DFT results

Pt2CoPdNi4Si4 [Amm2], +1% biaxial strain in the (001) plane by PET-OMat-S (machine-learned potential) => mean atomic volume 12.6 Å³ per atom
Hf2SnS2Se4 [P3m1, No. 156], under an applied pressure of 3 GPa by r2SCAN+D3(BJ) => mean atomic volume 22.7 Å³ per atom
InGeP [R3m, No. 160] by PBEsol => mean atomic volume 22.0 Å³ per atom
NbPd2Al [P4/mmm] by PBEsol => mean atomic volume 14.9 Å³ per atom